First-principles data

compound  symmetry  system  measured  theory  remark  result
vanadium(IV) fluoride (VF4)  P2_1/c, #14  -  formation enthalpy -1403 kJ/mol, or -2.908 eV/atom  RPBE//rev-vdW-DF2  not checked against measurements; has imaginary modes; open d shells are described poorly without a U  enthalpy of formation -2.71 eV per atom
H loss from Mo(N(CH3)2)4* to give Mo(CH3NCH2)(N(CH3)2)3* and H* on Mo(110) in the presence of 24.0 B adatoms per nm²  -  A = 1.75 nm²  -  optB88-vdW//rev-vdW-DF2  the same calculation in rev-vdW-DF2 missed its lab check on clean surfaces' barriers; the search may have missed a lower arrangement of the layer  activation energy from the adsorbed reactant 0.97 eV; reverse reaction barrier with respect to separately adsorbed products 2.10 eV; E_TS − E(gas-phase reactant) -3.31 eV
free-standing (010) slab of nonpolar orthorhombic (Pbcn) HfO2 with 8 cation layers  -  Miller indices referred to a 4.9 × 5.7 × 5.2 Å cell, clean surface  -  r2SCAN on r2SCAN+rVV10 geometries  not checked against measurements  surface energy γ (mean of both faces) 1.53 J/m^2; excess energy over the monoclinic bulk crystal (space group P21/c) 397.4 meV per cation; energy of the parent bulk crystal relative to the bulk monoclinic (P21/c) phase 92.7 meV per cation; size of the vacuum-level shift from one face to the other 0.00 eV
electron-induced loss of a singly charged sulfur cation from gas-phase OsS3 leaving neutral OsS2 and 2 free electrons  -  -  -  ωB97M-V//ωB97X-D3(BJ)  not checked against measurements  0 K thermochemical threshold energy 15.06 eV